Computed values

triclinic C₁₂H₃₃F₁₂N₆NaO₁₂Si₂ (space group P1̄) was studied in r2SCAN+rVV10, where its ΔHf equals -1.18 eV atom⁻¹.
(NH4)2SrFe(CN)6·2H2O (space group C2/c) was studied in r2SCAN+rVV10, where its formation energy relative to the convex hull equals 127 meV atom⁻¹, its energy of cohesion equals 4.59 eV atom⁻¹ and its volumetric mass density equals 1.91 g cm⁻³.